First-principles data

Calculations on BaCo2GeP (I4mm) with r2SCAN yield a ρ_0λ along c of 37.28 10⁻¹⁶ Ω m². Calculations on BiCuOTe (P4/nmm) with PBEsol yield a second-order elastic constant C33 of 94.55 GPa, a second-order elastic constant C44 of 22.58 GPa, a Poisson's ratio (Voigt–Reuss–Hill average) of 0.337, a longitudinal wave velocity of the polycrystalline aggregate of 3.573 km/s, a transverse elastic wave velocity in the polycrystal of 1.770 km/s and an elastic-constant Debye temperature T_D of 221.6 K. Calculations on K3ClBr2 (P-3m1) (0.5 GPa) with r2SCAN yield an average volume per atom of 33.4 Å³ per atom. Calculations on SiSSe (Cc) with HSE06 yield a lattice constant c of 5.917 Å, a volumetric mass density of 3.119 g/cm3, an average nearest-neighbour interatomic distance of 2.187 Å and an average nearest-neighbor distance around Si (CN = 4) of 2.211 Å. Experimentally, SiSSe (phase not stated) has a density of 2.67 g/cm³ (orthorhombic, shock-synthesised, X-ray density). Calculations on RbCa2O6I (R-3) with PBEsol yield a second-order elastic constant C44 of 33.13 GPa, a largest normal-mode wavenumber at the simulation cell's Brillouin-zone center of 713.8 cm^-1, a Poisson's ratio (Voigt–Reuss–Hill average) of 0.275, a longitudinal wave velocity of the polycrystalline aggregate of 5.209 km/s, a transverse elastic wave velocity in the polycrystal of 2.901 km/s and an elastic-constant Debye temperature T_D of 384.7 K. With r2SCAN, we obtain for zinc-blende HgTe ((001) biaxial strain, ε = -2.4%) a lowest zone-center optical phonon frequency (negative if imaginary) of 102.7 cm^-1, a lattice thermal conductivity (κ_xx + κ_yy + κ_zz)/3 at 300 K of 0.996 W m⁻¹ K⁻¹, a κ_lat ⊥ c at 300 K of 0.968 W m⁻¹ K⁻¹, a κ_L along the c axis at 300 K of 1.052 W m⁻¹ K⁻¹ and an average κ_L at 300 K (isotopically pure) of 0.998 W m⁻¹ K⁻¹. Measurements on HgTe (F-43m) find a thermal conductivity of 2 W/(m K) (298 K, undoped). Measurements on unstrained HgTe (F-43m) find a thermal conductivity of 0.02 W/(cm K). Measurements on unstrained HgTe (zincblende, F-43m) find a thermal conductivity of 2.1 W/(m K) (polycrystal, 293 K, lattice part). With r2SCAN, we obtain for CsGaPH (P3m1) a volumetric mass density of 4.223 g/cm3, an average nearest-neighbour interatomic distance of 2.115 Å, a cell length a of 3.999 Å, a lattice constant c of 6.661 Å and a mean distance between the cesium site and the 3 closest atoms of 2.795 Å. With CAM-B3LYP, we obtain for FrKF2 (R-3m) (ε_biax = -3.6% in the (0001) plane, all other strains zero) a computed minimum vertical band gap of 10.47 eV. With LDA+SOC, we obtain for Na2ThP2 (P-3m1) a lowest zone-center optical phonon frequency (negative if imaginary) of 126.2 cm^-1. With PBEsol, we obtain for ordered Hg0.8Cd0.2Se0.4Te0.6 (Imm2) ((010) biaxial strain, ε = -1%) a lowest zone-center optical phonon frequency (negative if imaginary) of 13.85 cm^-1. Calculations on BiSO (I4/mmm) with PBEsol (remark: without LO-TO splitting) yield a highest optical phonon frequency at Γ of 506 cm^-1. With r2SCAN, we obtain for CdPbSe2 (Pmc21) an average volume per atom of 33.1 Å³ per atom. With HSE06, we obtain for TiNi2Al (I4/mmm) a computed band gap of 0.00 eV. In experiments on TiNi2Al (Heusler, Fm-3m), the band gap is 0 eV (a metal, no gap). With LDA, we obtain for TiMn2Ga (Fm-3m) ((001) biaxial strain, ε = -2.4%) (remark: doubtful) a magnetic moment per atom of 0.74 μB per atom. Calculations on Sr2Ca2SbBiO (I4mm) (uniaxial strain ∥ [001]: +2%) with r2SCAN (remark: doubtful: two programs disagree under PBEsol) yield a static ε_r of 20.3. Calculations on ordered Al0.5Ga0.5N (Pmc21) with GW (G0W0@HSE06) yield a computed band gap of 4.97 eV.